## AlN, technetium substituting for aluminum, charge -2, spin 2, about Cs symmetry, nucleus: N with 3 Al at 1.81 to 1.82 Å and 1 Tc at 2.28 Å, 2.28 Å from the atom with the most spin, mean of 2 alike
r2SCAN on HSE06 geometries results
remark: in a test radical the isotropic part was over 25% off the all-electron value
isotropic ¹⁴N hyperfine coupling a: 5.00 MHz
axial ¹⁴N hyperfine coupling b (A∥ = a + 2b): -0.47 MHz

## GaN, defect pair of oxygen substituting for nitrogen and iron substituting for gallium, charge +1, spin 5/2, about Cs symmetry, nucleus: N with 1 Fe at 1.94 Å and 3 Ga at 1.95 to 1.96 Å, 1.94 Å from the atom with the most spin
HSE06 results
isotropic ¹⁴N hyperfine coupling a: 4.93 MHz
axial ¹⁴N hyperfine coupling b (A∥ = a + 2b): 0.97 MHz
quadrupole coupling eQVzz/h of ¹⁴N: -0.61 MHz
field-gradient asymmetry η: 0.22
net spin on the atom (in its Voronoi cell): 0.183 electrons
net s spin on the atom (in its PAW sphere): 0.010 electrons